monoclinic lithium tantalum oxide (Li5TaO5) (No. 12)
functional: DFT (PBE)
remark: doubtful
average electron effective mass: 0.97 m_e